DFT results

transition-state theory on PBE0-D3(BJ) run on gas-phase reaction MoCp(allyl)(CO)2 + H2 → Mo(allyl)H(CO)2 + CpH (remark: not checked against measurements; the saddle lies below the separated products; oxidative addition wasn't searched) finished: log10 of the rate per molecule in s⁻¹ under 100 Pa of the co-reactant (200 °C) = -19.8, log10 of the rate per molecule in s⁻¹ under 100 Pa of the co-reactant (300 °C) = -15.5, log10 of the rate per molecule in s⁻¹ under 100 Pa of the co-reactant (400 °C) = -12.5